formula & symmetry & system & method & remark & result & experimental value \\
\hline
trigonal SnGeSi4 & P-3m1 & In(Sn) center, 1/6 substitution & MACE-MPA-0 (machine-learned potential) & - & substitution energy E_sub 0.3 eV & - \\
FrCrSe2 & R-3m & - & DFT (PBEsol) & - & mean atomic volume 26 A^3/atom & - \\
monoclinic ZrSSe & P2/m & 2D sheet, layer count 1 & HISS & - & calculated band gap Eg 1.6 eV & ZrSSe (P-3m1): band gap = 1.46 eV (single crystal, n-type, approximate) \\
CaPt3PdB & P6/mmm & Sr substituting for Ca (18-fold site), 25% Sr & r2SCAN meta-GGA & - & N(E) within ~0.4 eV of EF 0.437 states/eV per atom & - \\
YNiAl3 & Pnma & (001) surface, 5.3 Å film & HSEsol & doubtful: it includes the strain energy of another functional's geometry & surface formation energy 1.8 J/m² & - \\
monoclinic Ni2PdSn4 & C2/m & - & DFT-LDA & - & N(E) within ~0.4 eV of EF 0.373 states/eV per atom & - \\
trigonal HfTaCN & P3m1 & Si(C) center, 1/9 substitution & r2SCAN meta-GGA & - & substitution energy E_sub 4.6 eV & - \\
cubic CmO2 & Fm-3m & (111) face, film thickness 9.3 Å & DFT (PBEsol) & - & surface formation energy 0.8 J/m² & - \\
orthorhombic In3P2As & Pmn21 & - & DFT (PBEsol) & - & transverse sound velocity vt of the polycrystalline aggregate 2.446 km s⁻¹; θD from the mean sound velocity 273.4 K & - \\
monoclinic SrBiO2Br & P21/m & (010) face, film thickness 8.5 Å & r2SCAN meta-GGA & - & surface formation energy 0.5 J/m² & - \\
orthorhombic La2Zn3AlGe4 & C222 & Ni(Ge) center (site 1 of 3), 1/12 substitution & DFT-LDA & doubtful: it includes the strain energy of another functional's geometry & substitution energy E_sub -0.8 eV & - \\
ZrPdSi & Pnma & neutral Pd-on-Zr antisite, 24-atom cell, from the pure elements & vdW-DF3-opt2 & - & energy of formation 2.2 eV & - \\